DFT results

Within GGA-PBEsol, Ru in place of Ni at the Σ = 5 (210) symmetric tilt grain boundary (tilt axis [001]) in fluorite NiSi₂ (one solute atom per 1.30 nm²) (remark: not checked against measurements) is found to have a minimum segregation energy over all sites, relative to a substitutional site in bulk NiSi₂ (negative if bound) of -0.30 eV.